orthorhombic V3N (#20), (021) facet by DFT (r2SCAN) → work function Φ 3.81 eV